Calculated properties

compound, space group, functional, result
Cu1 O15 V6, P1, r²SCAN+U, density 3.86 g/cm³; energy above the convex hull of competing phases 17 meV atom⁻¹; density of states at the Fermi energy 0.21 per eV per atom
Ge5 Ho2 Ru3, Ibam, DFT-r2SCAN, density 9.53 g/cm³; energy above the convex hull of competing phases -41 meV atom⁻¹; density of states at the Fermi energy 0.14 per eV per atom
D019 Ti3In, P6_3/mmc, DFT-r2SCAN, density 5.97 g/cm³; energy above the convex hull of competing phases 20 meV atom⁻¹; atomisation energy per atom 4.29 eV per atom; density of states at the Fermi energy 0.68 per eV per atom
rubidium hexafluoroantimonate, R-3, DFT-r2SCAN, density 4.14 g/cm³; energy above the convex hull of competing phases -272 meV atom⁻¹; atomisation energy per atom 3.86 eV per atom
Al1 Mn2 N1, P6_3/mmc, DFT-r2SCAN, density 5.40 g/cm³; energy above the convex hull of competing phases 371 meV atom⁻¹; atomisation energy per atom 4.15 eV per atom; density of states at the Fermi energy 0.32 per eV per atom
Co4 Fe1 Mn5, P4/mmm, DFT-r2SCAN, density 7.92 g/cm³; energy above the convex hull of competing phases 166 meV atom⁻¹; atomisation energy per atom 4.03 eV per atom; density of states at the Fermi energy 0.65 per eV per atom
Ca1 O6 V3, P4_2/nmc, r²SCAN+U, density 4.61 g/cm³; energy above the convex hull of competing phases 44 meV atom⁻¹; density of states at the Fermi energy 0.14 per eV per atom
LiHC2O2, P2_1/c, r²SCAN+rVV10, density 1.59 g/cm³; energy above the convex hull of competing phases 193 meV atom⁻¹; atomisation energy per atom 5.28 eV per atom
In1 Na1 S2, R-3m, DFT-r2SCAN, density 3.99 g/cm³; energy above the convex hull of competing phases -72 meV atom⁻¹; atomisation energy per atom 3.45 eV per atom
Rh1 Te2 Zr6, P-62m, DFT-r2SCAN, density 7.69 g/cm³; energy above the convex hull of competing phases -39 meV atom⁻¹; atomisation energy per atom 5.63 eV per atom; density of states at the Fermi energy 0.60 per eV per atom
Bi2 S3 Sn2 Te2, P-3m1, r²SCAN+rVV10, density 6.53 g/cm³; energy above the convex hull of competing phases 45 meV atom⁻¹; atomisation energy per atom 3.29 eV per atom
Ir4ZnAl3, Pmmm, DFT-r2SCAN, density 14.16 g/cm³; energy above the convex hull of competing phases 7 meV atom⁻¹; atomisation energy per atom 5.98 eV per atom; density of states at the Fermi energy 0.14 per eV per atom